α-cristobalite SiO2(101) with a single-silanol density of 4.9 nm⁻², band of the umbrella of CH3 bonded to N (4 modes per cell) at the reacting site after the step O-SiMe3* + ZrCp(NMe2)3 → O-Zr(C5H5)(NMe2)2* + SiMe3(NMe2) (earlier: SiMe3(NMe2) binds at O-H and loses NMe2 as HNMe2), 1.6 nm² cell
functional: rev-vdW-DF2
remark: not checked against measurements; the product may have lower forms
infrared band strength per cell for out-of-plane polarisation: 1.5 km/mol